DFT results

- C4GeSi3Sn2 in Cm, neutral Ge-on-Si antisite (Ge_Si) (site 2 of 3), 30-site supercell: GGA-PBE near-Fermi-level density of states (DOS, window half-width ≈ 0.4 eV) 0.164 states/eV per atom
- H4Li4Rh in I4/m, Ir atom occupying a Rh lattice site (Ir_Rh), 1 in every 4 substituted: GGA-PBE near-Fermi-level density of states (DOS, window half-width ≈ 0.4 eV) 0.136 states/eV per atom
- CNTiZr in P4mm, Cl atom occupying a C lattice site (Cl_C) (next to 5 Ti and 1 Zr), 1 in every 8 substituted: r²SCAN near-Fermi-level density of states (DOS, window half-width ≈ 0.4 eV) 0.323 states/eV per atom
- Al2C3Hf5 in R-3m, Nb atom occupying a Hf lattice site (Nb_Hf) (site 3 of 3), 20% Nb doping: rVV10 near-Fermi-level density of states (DOS, window half-width ≈ 0.4 eV) 0.307 states/eV per atom
- C15 NbCr2 in Fd-3m, Ti substituting for Nb, 1 in 8: GGA-PBEsol near-Fermi-level density of states (DOS, window half-width ≈ 0.4 eV) 0.947 states/eV per atom
- Cu2Sb2Sr in Cmme, Pb atom occupying a Sb lattice site (Pb_Sb) (5-fold site), 1 in every 12 substituted: GGA-PBEsol (remark: doubtful) near-Fermi-level density of states (DOS, window half-width ≈ 0.4 eV) 0.296 states/eV per atom
- In2NbO6V in R-3: LDA near-Fermi-level density of states (DOS, window half-width ≈ 0.4 eV) 0.471 states/eV per atom, spin polarization near EF 21.03 %, max. atomic spin moment ms 1.195 μB
- C2N3Nb6Si in Amm2: r2SCAN+rVV10 near-Fermi-level density of states (DOS, window half-width ≈ 0.4 eV) 0.482 states/eV per atom
- ScTiB4 in Immm: revPBE near-Fermi-level density of states (DOS, window half-width ≈ 0.4 eV) 0.230 states/eV per atom
- Se4TaTi in P-6m2, neutral Ti-on-Ta antisite (Ti_Ta), 24-site supercell: optB88-vdW near-Fermi-level density of states (DOS, window half-width ≈ 0.4 eV) 0.555 states/eV per atom
- Os2Zr in P63/mmc: GGA-PBEsol near-Fermi-level density of states (DOS, window half-width ≈ 0.4 eV) 0.892 states/eV per atom
- TaMoS3Se in P3m1, As substituting for S (site 3 of 3), 8.33% As: RPBE (remark: doubtful: the average over energy may be far from the value at the Fermi level itself, and can even change the other way) near-Fermi-level density of states (DOS, window half-width ≈ 0.4 eV) 0.380 states/eV per atom
- CuPt-type GaAs0.5Sb0.5: GGA-PBE (remark: doubtful) near-Fermi-level density of states (DOS, window half-width ≈ 0.4 eV) 0.039 states/eV per atom
- MoO12Te3 in P4/mmm: GGA-PBE (remark: doubtful) near-Fermi-level density of states (DOS, window half-width ≈ 0.4 eV) 0.126 states/eV per atom
- Li2Y in Fd-3m: LDA (remark: doubtful: the average over energy may be far from the value at the Fermi level itself, and can even change the other way) near-Fermi-level density of states (DOS, window half-width ≈ 0.4 eV) 0.975 states/eV per atom
- AlB2-type HfB2 in P6/mmm, Pb substituting for Hf, 12.5% Pb: LDA near-Fermi-level density of states (DOS, window half-width ≈ 0.4 eV) 0.135 states/eV per atom
- SnSiGeC in R3m: GGA-PBE near-Fermi-level density of states (DOS, window half-width ≈ 0.4 eV) 0.068 states/eV per atom
- Mg2Sc in P63/mmc: r²SCAN near-Fermi-level density of states (DOS, window half-width ≈ 0.4 eV) 0.965 states/eV per atom
- HfNbO4 in P-4m2, Bi atom occupying a Hf lattice site (Bi_Hf), 1 in every 4 substituted: GGA-PBEsol (remark: doubtful) near-Fermi-level density of states (DOS, window half-width ≈ 0.4 eV) 0.204 states/eV per atom
- CHfNNb in R3m, B atom occupying a C lattice site (B_C), 1 in every 7 substituted: r2SCAN+SOC near-Fermi-level density of states (DOS, window half-width ≈ 0.4 eV) 0.308 states/eV per atom
- GePdPtSi in Pmn21, Bi atom occupying a Si lattice site (Bi_Si), 25% Bi doping: GGA-PBEsol near-Fermi-level density of states (DOS, window half-width ≈ 0.4 eV) 0.332 states/eV per atom
- Li3O16Ti8 in P-4m2, neutral O vacancy (V_O) (site 2 of 4), 27-site supercell: GFN1-xTB (tight binding) near-Fermi-level density of states (DOS, window half-width ≈ 0.4 eV) 0.557 states/eV per atom
- MnFeP2 in Pmn21, neutral P-on-Mn antisite, 32-atom cell: GGA-PBEsol near-Fermi-level density of states (DOS, window half-width ≈ 0.4 eV) 0.571 states/eV per atom, spin polarization near EF -19.83 %, net spin magnetization integrated over the cell 3.934 μB, max. atomic spin moment ms 0.658 μB
- In2MnNi4Re in P4/mmm: GGA-PBEsol near-Fermi-level density of states (DOS, window half-width ≈ 0.4 eV) 0.817 states/eV per atom, spin polarization near EF -12.35 %, max. atomic spin moment ms 3.756 μB
- C2HfNb in P4/mmm, neutral B interstitial (B_i), 32-site supercell: GGA-PBEsol near-Fermi-level density of states (DOS, window half-width ≈ 0.4 eV) 0.282 states/eV per atom
- ReSSe in R3m: r2SCAN+rVV10 near-Fermi-level density of states (DOS, window half-width ≈ 0.4 eV) 0.645 states/eV per atom
- CoNiSi4 in R-3m, neutral Co-on-Si antisite (Co_Si) (10-fold site), 24-site supercell: LDA near-Fermi-level density of states (DOS, window half-width ≈ 0.4 eV) 0.367 states/eV per atom
- C2TaTi in R-3m, B atom occupying a C lattice site (B_C), 1 in every 14 substituted: GGA-PBEsol near-Fermi-level density of states (DOS, window half-width ≈ 0.4 eV) 0.287 states/eV per atom
- Zr2N in P42/mnm, P substituting for N, 1 in 8: GGA-PBEsol near-Fermi-level density of states (DOS, window half-width ≈ 0.4 eV) 0.494 states/eV per atom
- IrPtSi2 in Pmn21, As substituting for Si (site 1 of 2), 1 in 16: GGA-PBE near-Fermi-level density of states (DOS, window half-width ≈ 0.4 eV) 0.177 states/eV per atom
- Fe4S2SeTe, ultrathin sheet: GGA-PBE (remark: doubtful) near-Fermi-level density of states (DOS, window half-width ≈ 0.4 eV) 0.687 states/eV per atom
- CrO3V in R3c, Cd atom occupying a vanadium lattice site (Cd_V), 1 in every 8 substituted: r2SCAN+rVV10 near-Fermi-level density of states (DOS, window half-width ≈ 0.4 eV) 0.241 states/eV per atom, spin polarization near EF -99.94 %, net spin magnetization integrated over the cell 11 μB, max. atomic spin moment ms 2.346 μB